Within rev-vdW-DF2, I in place of one Ru atom 0.3 Å below the Ru(10-11) surface (I relaxes off the site) is found to have a height of I above the clean surface's top atoms of 1.27 Å, a displacement of I from the lattice site of 1.57 Å, a distance from I to the nearest Ru of 2.83 Å, a Bader charge of I of -0.17 e and a largest displacement of a host atom of 0.06 Å.